{"formula": "conversion of Al(CH3CH(CH2)CH3)* + H* to Al* + CH3CH(CH3)CH3* over NiAl(110) (Al/Ni-terminated)", "xc": "r²SCAN+rVV10//rev-vdW-DF2", "remark": "this method puts whole depositions too far uphill", "energy of reaction with all species adsorbed separately [eV]": 0.82}
{"formula": "the reaction TaCp(CO)4* → TaCp(CO)3* + CO* on Si-terminated TaSi2(10-12)", "xc": "r²SCAN+rVV10//rev-vdW-DF2", "remark": "this method puts whole depositions too far uphill; the surface itself rearranges", "energy of reaction with all species adsorbed separately [eV]": -1.75}
{"formula": "bare Mo(110) surface", "case": "reaction C2H5O* + H2 → EtOH + H* at a full inhibitor layer of ethanol (bound by EtOH → C2H5O* + ½ H2; 5.9 per nm²), 1.54 nm² cell", "xc": "optB88-vdW//r²SCAN+rVV10", "remark": "r2SCAN+rVV10 missed its lab check on layers' densities and losses; the reference surface relaxed to a lower form", "overall reaction energy, separated reactants to separated products [eV]": 0.53}
{"formula": "the reaction Mo((CH3)3CN)2(N(CH3)2)* → Mo((CH3)3CN)(N(CH3)2)* + (CH3)3CN* on Si-terminated tetragonal MoSi2(112)", "xc": "RPBE//rev-vdW-DF2", "remark": "this method puts whole depositions too far uphill", "energy of reaction with all species adsorbed separately [eV]": -0.83}
{"formula": "bond-breaking step that turns adsorbed TiF2 into adsorbed TiF plus fluorine adatom on N/Ti-terminated TiN(100)", "xc": "r²SCAN+rVV10//rev-vdW-DF2", "remark": "this method puts whole depositions too far uphill", "energy of reaction with all species adsorbed separately [eV]": 1.62}
{"formula": "the reaction SiH3Cl* → SiH3* + Cl* on Si-terminated C54-TiSi2(111)", "xc": "RPBE//rev-vdW-DF2", "remark": "not checked against measurements; a pose with a barely broken bond is lower", "energy of reaction with all species adsorbed separately [eV]": -0.11}
{"formula": "reaction Rh(EtCp)(cod)* + O* → Rh(cyclo[CCH2CH2CHCHCH2CH2CH])(EtCp)* + OH* on Rh(211)", "case": "cod: 1,5-cyclooctadiene", "xc": "rev-vdW-DF2", "remark": "this method puts whole depositions too far uphill", "energy of reaction with all species adsorbed separately [eV]": -0.50}
{"formula": "unpassivated, adsorbate-free Si(001) surface, 2×1", "case": "reaction SiH3Cl(g) → SiH3* + Cl* (dissociative adsorption; the two halves go to facing atoms of two dimer rows) at whichever two nearby dimer atoms give the lowest path (bare Si and bare Si), 2.36 nm² cell", "xc": "RPBE//r²SCAN+rVV10", "remark": "not checked against measurements; a state with two lone dangling bonds may have a lower, spin-polarized form", "reaction energy relative to the separated reactants [eV]": -1.20}
{"formula": "disordered RuO2 layer on Ru(0001), with 3.8 OH per nm² (a model of ruthenium's native oxide)", "case": "reaction O-H* + WF6 → O-WF5* + HF, 1.57 nm² cell", "xc": "RPBE//r²SCAN+rVV10", "remark": "not checked against measurements; its electronic state is in doubt; one patch of a glass that a learned potential made; other bonds change too", "E(adsorbed products) − E(separated reactants) [eV]": 0.86, "overall reaction energy, separated reactants to separated products [eV]": 0.32, "desorption energy E_des of the gas-phase product [eV]": -0.53}
{"formula": "CH3OH_ads → CH3O_ads + H_ads on silicon-terminated NiSi2(111)", "xc": "rev-vdW-DF2", "remark": "not checked against measurements", "energy of reaction with all species adsorbed separately [eV]": -1.12}
{"formula": "the reaction SiCH3* → CH3* + Si* on Si-terminated tetragonal WSi2(112)", "xc": "rev-vdW-DF2", "remark": "not checked against measurements", "energy of reaction with all species adsorbed separately [eV]": -0.43}
{"formula": "reaction Ru(C6H6)(tmm)* → Ru(C6H6)* + tmm* on Ru(0001)", "case": "tmm: trimethylenemethane", "xc": "RPBE//rev-vdW-DF2", "remark": "this method puts whole depositions too far uphill", "energy of reaction with all species adsorbed separately [eV]": -2.55}
{"formula": "the reaction AlH(CH3)Cl* → AlH(CH3)* + Cl* on Al-terminated γ-TiAl(110)", "xc": "r²SCAN+rVV10//rev-vdW-DF2", "remark": "this method puts whole depositions too far uphill; the slab's lower magnetic state isn't used", "energy of reaction with all species adsorbed separately [eV]": 0.22}
{"formula": "BHCl2* → BHCl* + Cl* on Ni(111)", "xc": "RPBE//rev-vdW-DF2", "remark": "not checked against measurements", "energy of reaction with all species adsorbed separately [eV]": -0.70}
{"formula": "amorphous HfO2 surface with an OH density of 6.7 nm⁻²", "case": "reaction O-H* + HfCp2Me2 → O-Hf(C5H5)2Me* + CH4 (HfCp2Me2 = bis(cyclopentadienyl)dimethylhafnium) at a full inhibitor layer of acetylacetone (enol) (bound by Hacac + OH* → C5H7O2* + H2O; 3.3 per nm²), 1.19 nm² cell", "xc": "optB88-vdW//r²SCAN+rVV10", "remark": "not checked against measurements; a surface atom is drawn up, over an unknown barrier; one patch of a glass that a learned potential made", "overall reaction energy, separated reactants to separated products [eV]": -0.65}
{"formula": "bond-breaking step that turns adsorbed CH3CHCH2 into adsorbed CH2CHCH2 plus hydrogen adatom on Al/Rh-terminated RhAl(110)", "xc": "rev-vdW-DF2", "remark": "not checked against measurements", "energy of reaction with all species adsorbed separately [eV]": -0.12}
{"formula": "dissociation of adsorbed HI into adsorbed H and I on Co(0001)", "xc": "optB88-vdW//rev-vdW-DF2", "remark": "not checked against measurements", "energy of reaction with all species adsorbed separately [eV]": -2.05}
{"formula": "amorphous Ta2O5 surface with an OH density of 4.7 nm⁻²", "case": "reaction Ru(tmm)(CO)3 → Ru(tmm)(CO)2* + CO (Ru(tmm)(CO)3 = tricarbonyl(trimethylenemethane)ruthenium) at a full inhibitor layer of acetylacetone (enol) (bound by Hacac + OH* → C5H7O2* + H2O; 3.1 per nm²), less one molecule per cell,, 1.27 nm² cell", "xc": "optB88-vdW//r²SCAN+rVV10", "remark": "not checked against measurements; one patch of a glass that a learned potential made; the slab has a lower form", "E(adsorbed products) − E(separated reactants) [eV]": 0.18, "overall reaction energy, separated reactants to separated products [eV]": 0.42}
{"formula": "Cu2O(100) surface bearing 5.6 bridging OH groups per nm², representing the native oxide of copper", "case": "reaction WF6 → WF5* + F* (with one of the surface's OH pulled off it and onto the W in the product's settled form, so that the unit has no bond to the surface), 1.43 nm² cell", "xc": "optB88-vdW//r²SCAN+rVV10", "remark": "not checked against measurements; a product has no bond to the surface, and might desorb", "E(adsorbed products) − E(separated reactants), with the surface annealed [eV]": -0.68}
{"formula": "reaction Ir(Cp)* + O* → Ir(cyclo[CCHCHCHCH])* + OH* on Ir(111)", "xc": "optB88-vdW//rev-vdW-DF2", "remark": "this method puts whole depositions too far uphill", "energy of reaction with all species adsorbed separately [eV]": 1.00}
{"formula": "AlN(10-10) surface with one NH2 bonded to each topmost Al atom and one H to each topmost N atom", "case": "reaction N-AlMe(OiPr)* + NH2 → N-Al(OiPr)(CH2)* + NH3 (hydrogen abstraction by a radical; following N-H* + AlMe2(OiPr) → N-AlMe(OiPr)* + CH4; the grafted Al is bonded to one N and one NH2 of the surface), 0.93 nm² cell", "xc": "r²SCAN+rVV10", "remark": "not checked against measurements", "overall reaction energy ΔE (isolated reactants → isolated products) [eV]": -0.46, "ΔE (separated reactants → adsorbed products, before desorption) [eV]": -0.71, "desorption energy of the gaseous byproduct [eV]": 0.25}
{"formula": "CH3N(C)CH2* → CH3N(C)CH* + H* on W(110)", "xc": "RPBE//rev-vdW-DF2", "remark": "not checked against measurements", "energy of reaction with all species adsorbed separately [eV]": -0.40}
{"formula": "otherwise clean silicon (001)-(2×1) surface", "case": "reaction I* + H* → HI(g) (recombinative desorption) at the two atoms of one dimer (Si-I and Ge-H), 2.36 nm² cell", "xc": "rev-vdW-DF2//r²SCAN+rVV10", "remark": "not checked against measurements", "reaction energy with products at infinite separation [eV]": 2.26}
{"formula": "the reaction Mo((CH3)3CN)2(NH)* → Mo((CH3)3CN)2* + NH* on Mo/N-terminated β-Mo2N(001)", "xc": "optB88-vdW//rev-vdW-DF2", "remark": "this method puts whole depositions too far uphill; the program warned about an electronic state", "energy of reaction with all species adsorbed separately [eV]": -0.37}
{"formula": "CH3C_ads → CH2C_ads + H_ads on silicon-terminated Mo3Si(110)", "xc": "rev-vdW-DF2", "remark": "not checked against measurements", "energy of reaction with all species adsorbed separately [eV]": 0.27}
{"formula": "methylated amorphous SiO2 (a model of SiOCH), with 2.8 Si-CH3 and 1.4 OH per nm²", "case": "reaction O-H* + SiH2(NEt2)2 → O-SiH2(NEt2)* + HNEt2 (SiH2(NEt2)2 = bis(diethylamino)silane) at a full inhibitor layer of (dimethylamino)trimethylsilane (bound by SiMe3(NMe2) + H* → SiC3H9* + C2H7N; 0.7 per nm²), 1.45 nm² cell", "xc": "ωB97M-V//r²SCAN+rVV10", "remark": "not checked against measurements; one patch of a glass that a learned potential made; the by-product is still bonded; the slab may have a lower form", "relative energy of the intermediate still holding the byproduct (separated reactants = 0) [eV]": -0.86}
{"formula": "decomposition of adsorbed cyclo[CH2CH2CH2CH2CH2CH2CH2CH] to adsorbed cyclo[CH2CH2CH2CH2CH2CH2CHCH] and adsorbed H on Si-terminated IrSi(011) (cell axes b < a < c)", "xc": "RPBE//rev-vdW-DF2", "remark": "not checked against measurements", "energy of reaction with all species adsorbed separately [eV]": 0.52}
{"formula": "dissociation step *CH3C(CH)CH2 → *CH3CCH + *CH2 on the (111) facet of Cu", "xc": "RPBE//rev-vdW-DF2", "remark": "not checked against measurements", "energy of reaction with all species adsorbed separately [eV]": 1.09}
{"formula": "hydrogen-free a-SiOC containing 9 at.% carbon (Si42C10O64 cell)", "case": "reaction Si-O + H2O → Si-OH + H-O of one molecule with one Si-O bond, at one 1.63 Å bond picked as typical, with the attacked Si bonded to 4 O, and the leaving O to 2 Si at an angle of 134° to the bond", "xc": "PBE0-D3(BJ) on r²SCAN+rVV10 geometries", "remark": "the same calculation in r2SCAN+rVV10 missed its lab check on reaction energies; the glass is a bond-switching model; the attacked bond doesn't fully break", "ΔE_r with respect to the isolated gas molecule and the empty glass host (exothermic if < 0) [eV]": 0.65}
{"formula": "SiI3N(C(CH3)(NCH(CH3)2))(CH(CH3)2)* decomposition to SiI3* and iPr-amd* on NiSi(111) with Ni/Si termination", "case": "iPr-amd: N,N'-diisopropylacetamidinate", "xc": "r²SCAN+rVV10//rev-vdW-DF2", "remark": "not checked against measurements; a lower, chelated state may have been missed", "energy of reaction with all species adsorbed separately [eV]": -2.67}
{"formula": "vitreous Al2O3", "case": "reaction Al-O + H2S → Al-SH + H-O of one molecule with one Al-O bond, mean over 3 typical bonds", "xc": "r²SCAN on r²SCAN+rVV10 geometries", "remark": "the same calculation in r2SCAN+rVV10 missed its lab check on reaction energies; a learned potential made the glass; the search is unsure in glasses with a metal; many such bonds gave no path; at some sites the attacked bond doesn't fully break; at some sites it includes a lasting rearrangement of the glass", "ΔE_r with respect to the isolated gas molecule and the empty glass host (exothermic if < 0) [eV]": 3.65}
{"formula": "Al(CH3)I2_ads → Al(CH3)I_ads + I_ads on aluminum-terminated Al3Ti(110)", "xc": "rev-vdW-DF2", "remark": "this method puts whole depositions too far uphill", "energy of reaction with all species adsorbed separately [eV]": 0.03}